{"compound": "MgHgZn3S5", "space_group": "R3m", "method": "LDA", "formation energy [eV per atom]": -0.86}
{"compound": "trigonal C₃NbTaW", "space_group": "P3m1", "method": "MACE-MPA-0 (machine-learned potential)", "formation energy [eV per atom]": -0.33}
{"compound": "TiWN2", "space_group": "P-6m2", "system": "P-6m2 order with 8% unlike pairs", "method": "PBEsol", "formation energy [eV per atom]": -1.04}
{"compound": "monoclinic CrN₆Nb₃Ti₂", "space_group": "Cm", "method": "PET-OMat-S (machine-learned potential)", "formation energy [eV per atom]": -1.13}
{"compound": "tetragonal BaO₆SrZr₂", "space_group": "P4/mmm", "method": "optB88-vdW", "remark": "doubtful: it includes the strain energy of another functional's geometry", "formation energy [eV per atom]": -3.64}
{"compound": "ScSbSTe2", "space_group": "Cm", "method": "PET-OMAD-S (machine-learned potential)", "formation energy [eV per atom]": -0.77}
{"compound": "ZnGeN2", "space_group": "P3m1", "method": "PET-OMAD-S+D3(BJ) (machine-learned potential)", "formation energy [eV per atom]": -0.20}
{"compound": "MnFePtNi", "space_group": "P3m1", "method": "MACE-MPA-0 (machine-learned potential)", "formation energy [eV per atom]": 0.00}
{"compound": "rhombohedral B₄DyO₁₂V₃", "space_group": "R32", "method": "PBE+U", "formation energy [eV per atom]": -2.91}
{"compound": "rutile hafnium(IV) oxide", "method": "SCAN", "remark": "doubtful: it includes the strain energy of another functional's geometry", "formation energy [eV per atom]": -3.88, "experiment": "HfO2 (monoclinic, P21/c): formation enthalpy = -1144.7 kJ/mol (298 K)"}
{"compound": "Sn2N2S", "space_group": "P63/mmc", "method": "LDA", "remark": "doubtful: it includes the strain energy of another functional's geometry", "formation energy [eV per atom]": -0.02}
{"compound": "Ca6CN2Te", "space_group": "P4/mmm", "method": "PBEsol", "formation energy [eV per atom]": -0.64}
{"compound": "Ga3As2Sb", "space_group": "I-4m2", "method": "r2SCAN", "formation energy [eV per atom]": -0.35}
{"compound": "tetragonal BaIn₂O₆Sn", "space_group": "P4/mmm", "method": "PBE", "remark": "doubtful: it includes the strain energy of another functional's geometry", "formation energy [eV per atom]": -1.20}
{"compound": "Fe4B3", "space_group": "C2/c", "method": "PBEsol", "formation energy [eV per atom]": -0.39}
{"compound": "InBBi2", "space_group": "R3m", "method": "PBEsol", "formation energy [eV per atom]": 0.55}